First-principles data

CaZnSi2As4 (I-4) was studied in HSE06, where its calculated minimum direct band gap equals 1.10 eV, its density equals 3.96 g/cm3 and its E_hull (compound itself excluded from the hull) equals 158 meV atom⁻¹. Within r2SCAN+rVV10, Cd2AsI (Pna21) is found to have a total magnetic moment per atom of 0.00 μ_B/atom. Al2 Cd1 Se4 (No. 227) was studied in a model fitted to full electron-phonon transport (PBEsol, on bands fitted to HSE06's), where its maximum n-type power factor (direction-averaged, from a model fitted to full matrix elements) equals 5.3 μW/(cm K²). MgSn(BO3)2 (R-3) was studied in an independent-particle absorption spectrum (r2SCAN, shifted to HSE06's gap), where its calculated offset of the absorption edge above E_g equals 0.12 eV, its optical anisotropy Δn (589 nm) equals 0.083 and its n(589 nm) equals 1.76. Within r²SCAN, Co1 K1 O2 (No. 129) is found to have a density of 3.81 g/cm3, an E_hull (compound itself excluded from the hull) of 12 meV atom⁻¹ and a cohesive energy of the solid of 4.26 eV/atom. As measured, Co1 K1 O2 (P4/nmm) has a density of 3.65 g/cm³ (tetragonal, powder, directly measured, not X-ray density). Li1 Nb1 Rb2 Se4 (No. 70) was studied in r2SCAN+rVV10, where its volume equals 31.6 Å^3/atom. Within PBEsol, La4GeTe3 (Cmmm) is found to have a density of 6.55 g/cm3, an E_hull (compound itself excluded from the hull) of 4 meV atom⁻¹ and a DOS at E_F of 0.43 per eV per atom. Within r2SCAN+rVV10, Cu2 Te3 Zr1 (No. 12) is found to have a width of the hyperbolic energy window of 0.00 eV, a CIELAB chroma of 2, a color coordinate L* of 69.7, an a* value of 0.00, a yellowness (b*) of 2 and a solar absorptance α_s (flat surface) of 61 %. Within HSE06, Cr1 Fe1 O6 Y2 (No. 14) is found to have a calculated minimum direct band gap of 3.53 eV. Within r2SCAN+rVV10, the (10-11) surface of CaZn2P2 (P-3m1) is found to have a surface energy γ of 0.71 J m-2. B6 Ca1 O18 Sn1 Sr6 (No. 148) was studied in HSE06, on the structure from r2SCANh, where its high-frequency dielectric constant (HSE06) equals 2.91. Within Eliashberg theory (on r2SCAN's linear response, with PBEsol's spin-orbit correction), LaIr2Al2 (P4/nmm) is found to have a linear specific heat coefficient γ_el (r2SCAN, incl. any SOC correction) of 8.27 mJ/(mol K²), a T_c (anisotropic Eliashberg, r2SCAN, any SOC correction included) of 1.4 K, a λ of 0.56, a T_c (isotropic Migdal–Eliashberg) of 1.2 K, a clean-limit London penetration depth (r2SCAN, with any spin-orbit correction) of 73 nm and a clean-limit coherence length (r2SCAN, with any SOC correction) of 304 nm. Within r2SCAN+rVV10, Bi1 Sc1 Te2 (No. 166) is found to have a density of 6.45 g/cm3, an E_hull (compound itself excluded from the hull) of 179 meV atom⁻¹, a cohesive energy of the solid of 3.72 eV/atom and a DOS at E_F of 0.26 per eV per atom. Within Eliashberg theory (on r2SCAN's linear response, with PBEsol's spin-orbit correction), Bi4 Ca10 O3 (No. 139) is found to have a linear specific heat coefficient γ_el (r2SCAN, incl. any SOC correction) of 22.30 mJ/(mol K²), a T_c (anisotropic Eliashberg, r2SCAN, any SOC correction included) of 0.1 K, a λ of 0.30, an isotropic Eliashberg T_c (r2SCAN, SOC-corrected where applicable) of 0.0 K, a λ × mean-squared phonon energy from r2SCAN (SOC correction included, if any) of 114 meV² and a logarithmic average phonon frequency ω_log in r2SCAN, including any spin-orbit correction of 13.9 meV. Within r²SCAN, Al2 C2 Ta1 Ti3 (No. 156) is found to have a total magnetic moment per atom of 0.00 μ_B/atom. K2S3 (Cmc21) was studied in Slack's formula on r2SCAN's elastic constants, where its Slack-model lattice thermal conductivity κ_L at 300 K equals 1.46 W/(m K). HgGa4P4Se (R3m) was studied in HSE06, where its largest eigenvalue of the κ_l tensor at 300 K (HSE06 + BTE) equals 7.93 W/(m K). Cs2 In4 O7(0001) surface (No. 162) was studied in r2SCAN+rVV10, where its surface energy γ equals 0.87 J m-2. Within phonons alone in r2SCAN, at 300 K, Al3Ge (Pm-3m) is found to have an electron mean free path λ at 300 K (r2SCAN, with any SOC correction) of 8.6 nm and a phonon contribution to the electrical resistivity at 300 K at the r2SCAN level, with any spin-orbit coupling (SOC) correction included of 6.30 uOhm cm. chalcopyrite LiGaTe2 (I-42d) (temperature: 300, grain: 20, mass of: Li, mass: 65.0) was studied in Boltzmann equation in r2SCAN, with Li's mass set to 65, where its κ_l,avg (T = 300 K, grain size 20 nm, BTE/r2SCAN, mass of one species altered) equals 1.09 W/(m K). Within r²SCAN, Hf2 N2 Se1 (No. 164) is found to have a density of 10.31 g/cm3, an E_hull (compound itself excluded from the hull) of 14 meV atom⁻¹ and a cohesive energy of the solid of 6.88 eV/atom. Within r²SCAN, Hf2 In1 N1 (No. 194) is found to have a density of 12.05 g/cm3, an E_hull (compound itself excluded from the hull) of -27 meV atom⁻¹, a cohesive energy of the solid of 6.11 eV/atom and a DOS at E_F of 0.36 per eV per atom. In1 N1 Y3 (No. 221) was studied in r2SCAN, harmonic, where its minimum optical phonon frequency at q = 0 (r2SCAN, imaginary given as negative) equals 114 cm^-1, its largest vibrational wavenumber at the Brillouin-zone centre (r2SCAN, LO shift omitted) equals 404 cm^-1, its softest cell-doubling zone-boundary phonon in r2SCAN (imaginary frequencies given as negative) equals 64 cm^-1, its phonon ω_min (r2SCAN, negative if imaginary, else 0) equals 0 cm^-1, its highest lattice vibrational frequency from the r2SCAN meta-GGA equals 445 cm^-1 and its centre of gravity of the r²SCAN vibrational density of states equals 188 cm^-1. Within Meep, on r2SCAN, Sc3Zn2Al (Cmmm) is found to have an extinction ratio of the wire-grid polariser at a wavelength of 193 nm of 19.7 dB and a wire-grid transmission for the passed polarisation at 193 nm of 36 %.